According to HLE16, the scheelite-type LuPO$_4$(001) surface (13.7 Å film) has an electron affinity (EA) of 2.79 eV. According to HSE, the Ag1 Cs2 Nb1 S4(010) surface in Fddd (10.6 Å film) has a calculated minimum direct band gap of 2.517 eV. At the HSE level, S substituting for As in chalcopyrite CdGeAs2 in I-42d (1 in 16) (remark: doubtful: it includes the strain energy of another functional's geometry) shows a ΔE$_{sub}$ of 0.45 eV. According to GGA-PBEsol, Co2 Fe1 in R3m has a near-Fermi-level density of states (DOS, window half-width ≈ 0.4 eV) of 1.121 states/eV per atom, a spin polarisation near the Fermi level of -44.29 % and a maximum atom-resolved spin moment of 2.745 μB. According to PET-OMat-S (machine-learned potential), Bi2 Pd4 Sr1 in I4/mcm has a polycrystalline shear modulus in the Voigt-Reuss-Hill approximation of 13.31 GPa, a Young's modulus (Voigt–Reuss–Hill average) of 37.84 GPa, an elastic stiffness constant C$_{11}$ of 101.0 GPa, an elastic stiffness constant C$_{12}$ of 60.42 GPa, an elastic stiffness constant C$_{13}$ of 72.55 GPa and an elastic stiffness constant C$_{33}$ of 118.6 GPa. According to HSE12s, the (100) surface of Pb4SnSe2Te3 in Imm2 (8.9 Å film) has a calculated minimum direct band gap of 1.253 eV. At the r²SCAN level, Al1 Ga2 N3 in Cc shows a cell length a of 9.466 Å, a b of 5.467 Å and a lattice parameter c of 6.017 Å. According to GGA-PBEsol, a (001) film of Sn1 Ti1 Zr1 (about 8 Å thick (on the ordered crystal's own axes)) has a cell length a of 3.955 Å, an avg. NN distance r$_{NN}$ of 2.804 Å and an out-of-plane distance between the outermost atoms of 4.809 Å. At the GGA-PBEsol level, a neutral vacancy on the Hg sublattice (site 2 of 6) in Hg6 S1 Se5 in Cm (24-atom cell) shows a calculated highest occupied to lowest unoccupied eigenvalue gap of 0.000 eV. According to HSE, a neutral vacancy on the Ca sublattice in Ca3 In1 N3 in P6$_3$/m (28-atom cell) has a calculated highest occupied to lowest unoccupied eigenvalue gap of 0.097 eV, a total spin moment per cell of 2 μB and a maximum atom-resolved spin moment of 0.710 μB. At the EAM (force field) level, Ag5 Cu1 in P$\bar{3}$m1 shows a K$_0$ of 109 GPa. At the SevenNet-0 (machine-learned potential) level, a neutral N vacancy (site 1 of 3) in Hf5TiC3N3 in P3m1 (36-atom cell, from the pure elements) shows an E$_f$ of 3.12 eV. According to r2SCAN+SOC, Ba2 Ca1 Sr6 in C2/m (remark: doubtful: it includes the strain energy of another functional's geometry) has a ΔH$_f$ of 0.02 eV atom⁻¹. When undoped AgAlO2 (orthorhombic β, Pna21) is measured, the band gap is 2.95 eV. According to GGA-PBEsol, a Se-for-Al substitution in beta-AgAlO$_2$ (1 in 8) has a calculated largest gap near E$_F$ of 0.879 eV and a calculated highest occupied to lowest unoccupied eigenvalue gap of 0.000 eV. At the GGA-PBEsol level, Ag2 In2 Se3 Te1 in C2 shows a ΔH$_f$ of -0.33 eV atom⁻¹. At the GGA-PBEsol level, a (10-10) film of La3Bi2Se (about 12 Å thick (on the ordered crystal's own axes)) shows a near-Fermi-level density of states (DOS, window half-width ≈ 0.2 eV) of 0.733 states/eV per atom. At the DFT-LDA level, the (110) surface of Ca2LaCu in P4mm (5.1 Å film) (remark: doubtful: it includes the strain energy of another functional's geometry) shows a γ$_{surf}$ of 0.64 J m-2. According to r2SCAN+SOC, Ge2 Ir1 Pt1 in P2$_1$/m (remark: doubtful: it includes the strain energy of another functional's geometry) has a ΔH$_f$ of -0.42 eV atom⁻¹. According to GGA-PBEsol, a (111) film of Sn3 Y1 (about 11 Å thick, with Pb for the outermost Sn) has an avg. NN distance r$_{NN}$ of 3.141 Å, an out-of-plane distance between the outermost atoms of 8.458 Å and a nearest-neighbour separation between a substitutional atom and the host film of 3.319 Å. At the N12 level, Ti substituting for Sb in a sheet of Cu2Sb2S5 (1 in 8) (remark: doubtful: the cells may differ in a second way, such as a distortion that only some of them made, so their differences needn't come from the stated change) shows a near-Fermi-level density of states (DOS, window half-width ≈ 0.4 eV) of 0.535 states/eV per atom. At the PBEsol+DMFT level, a neutral vacancy on the B sublattice in B1 Co6 Hf2 in P4/mmm (36-atom cell) shows a maximum dynamically screened moment of a d shell in the paramagnetic state of 0.651 μB and a highest instantaneous on-site magnetic moment of the d electrons of 1.532 μB. At the optB88-vdW level, the (11-20) surface of RhCoNiAl3 in P3m1 (8.2 Å film) (remark: doubtful: it includes the strain energy of another functional's geometry) shows a γ$_{surf}$ of 1.76 J m-2. Measurements on undoped Si (phase not stated) find a band gap of 1.12 eV (indirect, intrinsic). At the SCC-DFTB (tight binding) level, an As substitutional (site 7 of 7) in Si in P222$_1$ (1 in 36) shows a calculated largest gap near E$_F$ of 1.631 eV and a calculated highest occupied to lowest unoccupied eigenvalue gap of 0.000 eV. According to HSE, the La2 Mg4 Pd1 Pt1(010) surface in Amm2 (8.5 Å film) has a calculated bandgap energy of 0.00 eV. According to HSE12, the Ga1 K1 Po2(100) surface in I4/mcm (8.7 Å film) has an ionization potential of 5.58 eV. At the MS-B86bl level, the Pd1 Pt2(110) surface in I4/mmm (5.9 Å film) shows a near-Fermi-level density of states (DOS, window half-width ≈ 0.2 eV) of 1.901 states/eV per atom. At the GGA-PBEsol level, the neutral H interstitial in Ge1 W3 in Pm$\bar{3}$n (32-atom cell) shows a near-Fermi-level density of states (DOS, window half-width ≈ 0.4 eV) of 0.457 states/eV per atom. At the GGA-PBEsol level, Ga8 In1 Zn6 in R$\bar{3}$ shows a lowest optical phonon frequency at Γ (imaginary shown as negative) of 35.50 cm^-1. At the MACE-MPA-0 (machine-learned potential) level, Co5 Ru3 in Pmm2 shows a Θ$_D$ (elastic) of 477.3 K. At the r²SCAN level, a Se-for-Te substitution (4-fold site) in Rh3 Te8 in R$\bar{3}$ (1 in 24) shows a ΔE$_{sub}$ of 0.19 eV. According to r2SCAN+D3(BJ), Hf1 Pt2 S2 Se4 in C2/m has an orientationally averaged effective hole mass (harmonic average) of 0.845 m₀. According to HSE, an Al-for-Ga substitution (site 1 of 2) in Ga1 In1 N3 Sc1 in C2/m (1 in 4) has a calculated largest gap near E$_F$ of 2.756 eV and a calculated highest occupied to lowest unoccupied eigenvalue gap of 2.756 eV.